Computed values

Compound & Symmetry & System & Theory & Remark & Result \\
\hline
trigonal Al3P2As (11-20) & P3m1 & 3.9 Å thick & PET-OMat-S (machine-learned potential) & - & γ_surf 0.65 J/m² \\
orthorhombic In2AlAs2Sb (010) & Imm2 & 8.7 Å thick & r2SCAN & doubtful: it includes the strain energy of another functional's geometry & γ_surf 0.60 J/m² \\
rhombohedral AuInSeTe (11-20) & R3m & 6.8 Å thick & rev-vdW-DF2 & doubtful: it includes the strain energy of another functional's geometry & γ_surf 0.31 J/m² \\
trigonal Pb3Ge2Si & P3m1 & - & PW91 & - & DOS within ~0.2 eV of E_F 0.157 states/eV per atom \\
orthorhombic Pb3Sn2Se2Te3 & Imm2 & - & PBEsol & - & ΔH_f -0.39 eV per atom \\
Ag2NiSn & Pmn21 & (100) surface, 6.8 Å film & r2SCAN & - & vacuum work function 4.59 eV \\
L12 PdCu3 (111) & Pm-3m & 8.4 Å thick & PBE & - & vacuum work function 4.82 eV \\
RhCo & - & thin (001)-oriented layer, ~8 Å thick ({10-11} of the parent hexagonal lattice) & LDA & - & magnetic moment per atom 1.12 μB/atom \\
trigonal NiAl2 (11-20) & P-3m1 & 4.2 Å thick & PBEsol & - & vacuum work function 4.47 eV \\
ScTaC2 & R-3m & neutral Sc vacancy, 28-atom cell & PBEsol & - & DOS within ~0.4 eV of E_F 0.303 states/eV per atom \\
rhombohedral ScAlO3 (11-20) & R3c & 10.2 Å thick & r2SCAN+D3(BJ) & - & CBM depth below vacuum 2.45 eV \\
trigonal HgZnSSe (11-20) & P3m1 & 8.1 Å thick & r2SCAN & - & average nearest-neighbour interatomic distance 2.373 Å; film thickness measured between the outermost atomic centers 6.632 Å; shortest interatomic contact 2.251 Å \\
CoCu2 & - & thin (001)-oriented layer, about 11 Å thick, with nickel in place of the outermost copper & PBEsol & - & average nearest-neighbour interatomic distance 2.402 Å; geometric thickness (center to center of the outermost atoms) 8.822 Å; d_NN between a substituted site and the rest of the film 2.379 Å \\
orthorhombic Fe3CoNi8 & Pmmm & - & PBE & - & ΔH_f -0.08 eV per atom \\
rhombohedral YTaC2 (10-10) & R-3m & 5.6 Å thick & PBE & - & DOS within ~0.2 eV of E_F 0.580 states/eV per atom \\
orthorhombic WMoSe4 & Pmma & 2D sheet, 2 layers thick & LDA & - & ionisation energy 5.26 eV \\
orthorhombic TaWN2 (100) & Pmn2_1 & 4.6 Å thick & WC & - & DOS within ~0.2 eV of E_F 0.325 states/eV per atom \\
orthorhombic PtPdGeSi (100) & Pmn2_1 & 7.1 Å thick & PBE & - & vacuum work function 4.55 eV \\
orthorhombic Ti2NbCN2 & Amm2 & neutral point defect V_Nb (next to 2 C and 4 N), periodic cell with 24 atoms & r2SCAN & - & DOS within ~0.4 eV of E_F 0.340 states/eV per atom \\
C54 TiGe2 (001) & Fddd & 8.8 Å thick & PBEsol & - & vacuum work function 3.99 eV \\
GeSi2N4 & I-42d & neutral H interstitial, 28-atom cell, from the pure elements & MACE-MPA-0 (machine-learned potential) & - & formation enthalpy 0.24 eV \\
trigonal InGa7Se7S & P3m1 & - & PBE+D3(BJ) & - & a-axis lattice constant 3.788 Å; c 32.02 Å \\
GeSi9 & Cm & - & HSE06@PBE & doubtful: the k-points may have missed a band edge, or a crossing of bands & computed largest gap near E_F 1.235 eV; computed energy separation between the highest filled and lowest empty states 1.235 eV \\
orthorhombic Sc2GaN3 & Immm & - & PBEsol & - & V/N 10.7 Å3/atom \\